Calculated properties

Calculations on the HfV6Sn6(10-11) surface (space group #191) (8.3 Å thick layer) with r2SCAN+rVV10+SOC yield a WF of 4.52 eV.

Calculations on a (0001)-oriented surface of Co (cobalt) (space group #191) (10.4 Å thick layer) with WC yield a magnetic moment of 1.65 μB per atom.

With DFT (PBEsol), we obtain for RuPdNi2B2 (space group #42) (remark: doubtful: the average over energy may be far from the value at the Fermi level itself, and can even change the other way) a density of electronic states g(E) within roughly 0.4 eV on either side of the Fermi level of 0.692 states/eV per atom.

Calculations on Y2AgCu4Ga3 (space group #21) with DFT-LDA yield a density of electronic states g(E) within roughly 0.4 eV on either side of the Fermi level of 0.541 states/eV per atom.